Computed values

According to r2SCAN with HSE06 band edges, the point defect Li_i in MgZnO2 (space group Pmc2_1) (ordered alloy, elemental reference states for all atomic chemical potentials) (remark: a lower state may be missing; not checked against measurements) has a ΔHf (EF = E_VBM + Eg/2) of -1.41 eV and a lowest-formation-energy charge state at midgap of 1 e.
According to rev-vdW-DF2 with HSE06 band edges, the point defect Pt_i in lead zirconate titanate 50/50 (Pb2ZrTiO6) (space group R3m) (chemical potentials referenced to the elemental phases) (remark: a lower state may be missing; not checked against measurements) has a ΔHf (EF = E_VBM + Eg/2) of 2.81 eV and a lowest-formation-energy charge state at midgap of 2 e.
At the r2SCAN with HSE06 band edges level, the point defect Sc_In in wurtzite indium(III) nitride (chemical potentials referenced to the elemental phases) (remark: an unsure finite-size correction; not checked against measurements) shows a ΔHf (EF = E_VBM + Eg/2) of -3.50 eV and a lowest-formation-energy charge state at midgap of 0.00 e.
According to hybrid DFT (HSE06), the point defect Sb_Al in GaAl3P4 (space group P-43m) (ordered alloy, elemental reference states for all atomic chemical potentials) (remark: not checked against measurements) has a ΔHf (EF = E_VBM + Eg/2) of 3.08 eV, a lowest-formation-energy charge state at midgap of 2 e, a formation energy at the VBM for charge state +2 of 0.77 eV, a formation energy at the VBM for charge state +1 of 2.05 eV and a formation energy at the VBM for charge state 0 of 3.75 eV.